{"formula": "copper silicide Cu7Si", "sg": "No. 225", "xc": "PET-OMat-S (machine-learned potential)", "formation energy [eV/atom]": -0.04}